First-principles data

r2SCAN gives orthorhombic Al8Cu2Ag2Pt3Ni in Fmm2, no. 42 a density of states within about 0.4 eV of the Fermi energy of 0.280 states/eV per atom and an E_mix (ref. Pt2AgCuAl4 and Ni2AgCuAl4, both Pmm2) of 11.23 meV atom⁻¹.
r2SCAN predicts that a neutral indium monovacancy (4-fold site) in trigonal In6Ag3Ba2 in P31m, no. 157 (33-atom simulation cell) has an average outward breathing displacement of the defect's nearest neighbours of -0.171 Å and a maximum change in position of a host atom of 0.353 Å.
HSE06 gives a substitutional antimony impurity at the silicon site in α-iron disilicide (1 out of 36) a ΔE_sub of 2.84 eV.
PBEsol gives orthorhombic Pt2Ca2Ge(100) in Fdd2, no. 43 (thickness t = 7.3 Å) an E_surf of 1.28 J/m2.
LDA gives a substitutional zinc impurity at the silicon site (site 1 of 8) in 24R-silicon carbide (12.5% Zn-doped) a computed E_gap (HOMO-LUMO) of 0.000 eV.
WC gives tetragonal ZnY5(110) in P4/mmm, no. 123 (thickness t = 10.0 Å) a density of states within about 0.2 eV of the Fermi energy of 1.639 states/eV per atom.
HISS predicts that an ultrathin sheet of MnAsSe4 has a maximum spin magnetic moment on a single atom of 3.545 μ_B.
r2SCAN gives a neutral nickel monovacancy in rhombohedral NiSc4CaO8 in R3m, no. 160 (56-atom simulation cell) a computed largest gap near EF of 1.097 eV and a computed E_gap (HOMO-LUMO) of 0.858 eV.